Simulation summary

formula  symmetry  functional  result
NiScAlO4  Imma  r²SCAN+U  electrons per atom (filled shells, O 2p) 5.1; band centre from the valence band top (filled shells, O 2p) -3.06 eV
Ni2I3Cl  C2/m  r²SCAN+U+rVV10  sizes of spin moments (with spin-orbit coupling, Ni) 1.55 μB; sizes of spin moments (with spin-orbit coupling, I) 0.15 μB